Computed values

crystal; space group; system; method; remark; electron affinity [eV]; experiment
orthorhombic Cl3K2Tl; Immm, #71; (001) surface, 6.7 Å thick film; HSE; -; 1.1; -
tetragonal CaSbSr; I4/mmm, #139; (100) surface, 4.8 Å thick film; GGA-PBEsol; -; 2.2; -
monoclinic Cu2SeSnTe3Zn; Cm, #8; (010) surface, 4.2 Å thick film; HSE; -; 4.3; -
plumboselite (O5Pb3Se); -; ultrathin sheet, 2-layer slab; rVV10; -; 2.8; -
CdZnO2; Pna21; (100) surface, 5.9 Å film; vdW-DF-cx; -; 4.6; -
tetragonal ordered PbS0.5Se0.5; I41/amd, #141; (110) surface, 8.5 Å thick film; r2SCAN+rVV10; -; 3.3; -
monoclinic Sb5ScSe6Te3; Cm, #8; ultrathin sheet, 1 monolayer; rVV10; doubtful; 4.1; -
cubic Cl6KV; F-43m, #216; (110) surface, 17.0 Å thick film; r²SCAN; -; 6.6; -
Al3AsGaP3; -; (11-20)-oriented slab, roughly 10 angstroms thick, using the ordered phase's crystallographic axes, outermost arsenic atoms replaced by antimony; r²SCAN; -; 3.8; -
monoclinic O3SrV; P21/m, #11; (010) surface, 5.9 Å thick film; GGA-PBEsol; -; 2.2; -
hexagonal AuO2Rh; P63/mmc, #194; (10-10) surface, 13.3 Å thick film; HISS+SOC; -; 4.0; -
orthorhombic ordered Hg0.5Zn0.5S; Pmc21, #26; (010) surface, 6.9 Å thick film; HSEsol; -; 4.1; -
monoclinic Mg2N3Ta; C2/c, #15; (110) surface, 14.9 Å thick film; BLYP; -; 2.1; -
orthorhombic ordered Si0.5Ge0.25Sn0.25; Fmm2, #42; (010) surface, 9.7 Å slab, dangling bonds saturated with H; HSE; -; 3.5; -
HfTiS2Se2; C2/m; sheet, 4 layers; r²SCAN; -; 5.6; -
tetragonal cadmium telluride (CdTe); P42/mnm, #136; (001) surface, 11.5 Å thick film; HSE12+SOC; -; 3.5; CdTe (cubic, F-43m): electron affinity = 4.28 eV
rhombohedral BiPSc2; R3m, #160; (11-20) surface, 3.7 Å thick film; HSE; doubtful; 3.8; -
monoclinic AuSbSnTe3; P21/m, #11; (010) surface, 8.6 Å thick film; HSE; -; 4.0; -
trigonal CdGa2HfO6; P-3m1, #164; (10-10) surface, 11.9 Å thick film; DFT-LDA; -; 4.7; -
MgY2F8; C2/m; (001) surface, 4.3 Å film; WC; -; 1.8; -
monoclinic ordered Ga0.4Al0.6N; C2/m, #12; (001) surface, 9.2 Å thick film; r2SCAN+D3(BJ)-ATM; -; 2.8; -
monoclinic thiodithiazyl dichloride (N2S3Cl2); P21, #4; ultrathin sheet, 1 monolayer; HSE03; doubtful; 4.3; -
tetragonal Bi2MgSn; I-42d, #122; (110) surface, 7.1 Å thick film; r²SCAN; -; 4.4; -
CsGaBiH; P3m1; (11-20) surface, 9.1 Å film; HISS; -; 2.4; -